trigonal CoPdNi in P3m1, (11-20)-oriented surface, 6.5 Å film / vdW-DF2 / near-Fermi-level density of states (DOS, window half-width ≈ 0.2 eV): 1.118 states/eV per atom / spin polarization near E_F: -67.41 % / largest local spin magnetic moment μ_spin: 2.009 μ_B
orthorhombic Li2PdP2O7 in Imma / PBE0@PBE (remark: doubtful) / computed largest eigenvalue gap in the neighborhood of the Fermi level: 3.454 eV
TaNbW2Se8 in Pmm2, neutral O interstitial, 24-atom cell / PBE / near-Fermi-level density of states (DOS, window half-width ≈ 0.4 eV): 0.245 states/eV per atom
monoclinic HfTi2VO8 in P2, antimony substituting for hafnium, 1 in 4 / PBEsol / substitutional energy: 6.43 eV
1T-SnSe2, isolated sheet, 5 layers / PBE+D3(BJ) / computed bandgap energy: 0.51 eV [experiment: bulk SnSe2 (P-3m1): band gap 1.02 eV]
monoclinic ordered Sn0.5Ge0.5O2 in C2 / SevenNet-0 (machine-learned potential) / V/N: 19.4 Å³ per atom
monoclinic MoReS2Te2 in Cm / PBE+D3(BJ) / lattice parameter a: 13.20 Å / unit cell dimension b: 3.262 Å / length of lattice vector c: 5.608 Å / density: 8.272 g cm⁻³ / average nearest-neighbor distance: 2.483 Å / angle β between the conventional lattice vectors a and c: 90.15 degrees
Ca2NI in R-3m, neutral Ca vacancy, 28-atom cell / PBE / total spin magnetic moment of the cell: 1.999 μ_B / largest local spin magnetic moment μ_spin: 0.354 μ_B